Calculated properties

- 4H-silicon carbide, Cl replacing C complexed with As replacing Si, 4H polytype, charge +1, spin 1/2, on the hexagonal site of C and the hexagonal site of Si, about Cs symmetry, nucleus: Si with 4 C at 1.88 to 1.90 Å, 2.65 Å from the atom with the most spin, mean of 2 alike: r2SCAN on HSE06 geometries Voronoi spin population of the atom 0.050 electrons